## migration of Ti atoms along the symmetric Σ7 [-111] tilt grain boundary on the (321) plane in fcc Rh
RPBE results
remark: the same calculation in r2SCAN missed its lab check
E(substitutional Ti) − E(most stable Ti state there): 0.00 eV
excess energy of the Ti_Rh–V_Rh defect complex over the most favorable Ti state there: 0.87 eV
energy difference between the Ti interstitial or interstitialcy and the most stable state of Ti there: 1.40 eV

## Ti migration along the N-terminated Ir(111)/TiN(111) coincidence interface, 16:13 heterointerface supercell, azimuthal angle 13.9°, misfit strain of 0.8% and 0.8% accommodated in TiN
DFT (PBEsol) results
remark: the same calculation in r2SCAN missed its lab check; an idealized interface
E(substitutional Ti) − E(most stable Ti state there): 1.05 eV
energy difference between the Ti interstitial or interstitialcy and the most stable state of Ti there: 0.00 eV